- CsKPtC$_2$ in No. 156: r²SCAN highest Gamma-point phonon wavenumber of the calculated cell 1842 cm⁻¹